DFT results

Calculations on Rb2AgO2 [C2/m] (no spin) with r2SCAN meta-GGA yield a computed E$_{gap}$ of 1.47 eV.
With DD-r2SCANH with spin-orbit coupling, we obtain for Ba2YPaO6 [Fm-3m] a computed E$_{gap}$ of 6.28 eV.
With r2SCAN meta-GGA, we obtain for ReF$_{4}$ [P2/c] a computed E$_{gap}$ of 2.27 eV.
With HSE06 hybrid DFT, we obtain for KTlTe$_{2}$ [I4/mcm] a computed E$_{gap}$ of 0.80 eV.
Calculations on BaVNiAs2 [P4/nmm] with r2SCAN meta-GGA yield a computed E$_{gap}$ of 0.00 eV.
Calculations on Ba$_{2}$HfO$_{4}$ [I4/mmm] with HSE06 hybrid DFT yield a computed E$_{gap}$ of 4.85 eV.
Calculations on BaSeO$_{3}$ [P2$_{1}$/m] with HSE06 hybrid DFT yield a computed E$_{gap}$ of 5.28 eV.
Calculations on Cs$_{2}$CuFeCl$_{6}$ [I4/mmm] with r2SCAN+rVV10 yield a computed E$_{gap}$ of 0.45 eV.
Calculations on TlBiSeBr2 [Pnma] with HSE06 hybrid DFT yield a computed E$_{gap}$ of 2.31 eV.
With DFT (PBEsol), we obtain for Li$_{2}$ZnTiO$_{4}$ [P2$_{1}$] a computed E$_{gap}$ of 4.08 eV.
With HSE06 hybrid DFT, we obtain for (ClO$_{2}$)BF$_{4}$ [Cc] a computed E$_{gap}$ of 4.06 eV.
Calculations on WOCl3 [P42nm] with HSE06 hybrid DFT yield a computed E$_{gap}$ of 1.31 eV.